Computed values

r2SCAN predicts that Cd1 H2 O2 (space group Cm) ((001) plane strained biaxially by +3%) (remark: doubtful: two programs disagree under PBEsol) has a longest distance from Cd to its first shell of neighbours of 2.425 Å.
PET-OMAD-S (machine-learned potential) predicts that SrLaCu2P2 (space group P-3m1) (remark: without LO-TO splitting) has a highest zone-center phonon frequency of 288 cm-1.
r2SCAN gives MnPtNi4 (space group P2/m) a lattice constant a of 3.643 Å, a lattice constant b of 3.661 Å, a lattice constant c of 5.660 Å, a density of 11.26 g/cm³, a mean distance to the nearest neighbour of 2.492 Å and a mean distance from Mn to its 12 nearest neighbours of 2.599 Å.
r²SCAN+D3(BJ)-ATM predicts that Li1 Rh1 S2 (space group P-3m1) (remark: doubtful) has a static dielectric constant of 16.4.